DFT results

1. Au₃Y₃Se₅S (R3, #146): HSE (remark: doubtful: it includes the strain energy of another functional's geometry) mixing enthalpy with respect to P3m1 AuYS₂ and P3m1 AuYSe₂ -18.21 meV per atom